Computed values

We ran DFT (PBEsol) on ordered BaSn₀.₂₅Ge₀.₇₅O₃ (space group P1) (-2% biaxial strain in the (001) plane) (remark: doubtful: two programs disagree under PBEsol) and found that its strain-induced change in total energy is 5.077 meV/atom.